{"compound": "Ca1 Ge2 Pt1", "space_group": "R-3m", "method": "DFT (LDA)", "density of states N(E) averaged over approximately EF ± 0.2 eV [states/eV per atom]": 0.311, "mean magnitude of the group velocity on the Fermi surface [10⁵ m/s]": 7.316}
{"compound": "As1 Ru1 Ti1", "space_group": "P-62m", "method": "DFT-PBEsol", "density of states N(E) averaged over approximately EF ± 0.2 eV [states/eV per atom]": 0.773}
{"compound": "C1 Ge4 Si1", "space_group": "P3m1", "method": "DFT-PBEsol", "density of states N(E) averaged over approximately EF ± 0.2 eV [states/eV per atom]": 0.151}
{"compound": "Fe2 Ge2 Y1", "space_group": "I4/mmm", "system": "+0.75% biaxial strain in the (001) plane", "method": "LDA (VWN)", "density of states N(E) averaged over approximately EF ± 0.2 eV [states/eV per atom]": 1.026, "spin polarization around the Fermi energy [%]": -16.69, "largest local magnetic moment (spin contribution) [μ_B]": 0.151}
{"compound": "Cr5 Fe1", "space_group": "Cmmm", "method": "EV93", "density of states N(E) averaged over approximately EF ± 0.2 eV [states/eV per atom]": 0.885, "spin polarization around the Fermi energy [%]": 21.95, "largest local magnetic moment (spin contribution) [μ_B]": 2.182}
{"compound": "C15 TiCr2", "system": "+2.4% uniaxial strain along [111]", "method": "DFT (r2SCAN)", "remark": "doubtful: the k-mesh, or the interpolation on it, may be too coarse", "density of states N(E) averaged over approximately EF ± 0.2 eV [states/eV per atom]": 0.504}
{"compound": "Bi1 La3 Sb3 Sc1", "space_group": "Amm2", "system": "on the lattice of La3YBiSb3", "method": "DFT (r2SCAN)", "density of states N(E) averaged over approximately EF ± 0.2 eV [states/eV per atom]": 0.095}
{"compound": "K2 N2 Ti1", "space_group": "P-3m1", "system": "-2.4% biaxial strain in the (0001) plane", "method": "DFT-PBEsol", "density of states N(E) averaged over approximately EF ± 0.2 eV [states/eV per atom]": 0.408, "E_strain [meV atom⁻¹]": 12.40, "average in-plane normal stress (+ tensile, − compressive) [GPa]": -4.801}
{"compound": "NbRu3", "space_group": "P63/mmc", "method": "DFT (r2SCAN)", "density of states N(E) averaged over approximately EF ± 0.2 eV [states/eV per atom]": 1.293}
{"compound": "ZrTe", "space_group": "P-6m2", "method": "hybrid DFT (HSE06)", "density of states N(E) averaged over approximately EF ± 0.2 eV [states/eV per atom]": 0.086}
{"compound": "Al2 C1 La2 Mo2", "space_group": "C2/m", "system": "on the lattice of La2Fe2Al2C", "method": "DFT (r2SCAN)", "density of states N(E) averaged over approximately EF ± 0.2 eV [states/eV per atom]": 0.802}
{"compound": "Al2 Ga1 In1 Sb4", "space_group": "P222", "method": "hybrid DFT (HSE06)", "density of states N(E) averaged over approximately EF ± 0.2 eV [states/eV per atom]": 0.303}
{"compound": "HfCuIr2Co2Al2", "space_group": "P-4m2", "method": "DFT (r2SCAN)", "density of states N(E) averaged over approximately EF ± 0.2 eV [states/eV per atom]": 0.335}
{"compound": "Ga1 Ti6 Zn1", "space_group": "Pm-3", "system": "+1.5% biaxial strain in the (001) plane", "method": "DFT (r2SCAN)", "density of states N(E) averaged over approximately EF ± 0.2 eV [states/eV per atom]": 0.801, "E_strain [meV atom⁻¹]": 5.123, "average in-plane normal stress (+ tensile, − compressive) [GPa]": 3.779}
{"compound": "Ge5Si4C", "space_group": "Imm2", "system": "at 2.5 GPa", "method": "DFT (r2SCAN)", "density of states N(E) averaged over approximately EF ± 0.2 eV [states/eV per atom]": 0.036}
{"compound": "Ni1 Pt1 Rh1", "space_group": "P3m1", "method": "DFT (r2SCAN)", "density of states N(E) averaged over approximately EF ± 0.2 eV [states/eV per atom]": 1.120, "spin polarization around the Fermi energy [%]": -41.53, "largest local magnetic moment (spin contribution) [μ_B]": 1.091}